{"formula": "Fe2PtNi", "sg": "Cmmm", "case": "ε = -3% along [001], all other strain components zero", "xc": "PBE", "density of states within about 0.2 eV of the Fermi level [states/eV per atom]": 0.626, "mean Fermi velocity [10⁵ m/s]": 4.299, "spin polarisation near the Fermi level [%]": -40.40, "largest spin moment on one atom [μB]": 2.705, "energy relative to the unstrained cell [meV/atom]": 15.62, "uniaxial stress, positive in tension [GPa]": -13.52}